Simulation summary

Compound	Space group	Functional	Remark	Result
Zr4V4Sn3Ge	I4mm, #107	HSE12s	-	V/N 18.7 A^3/atom
Sc4In2GaN7	R3m, #160	GGA-PBEsol	without LO-TO splitting	ω_max(Γ) 642 cm⁻¹
Pt8AgAu	P2/m, #10	GGA-PBEsol	-	Debye temperature derived from elastic moduli 239.0 K
Ti2Cu5Pd	I4/mmm	HSE	doubtful: the cell and its end members may not have kept one structure	TiPd3–TiCu3 mixing energy (Pm-3m endmembers as reference) -20.90 meV per atom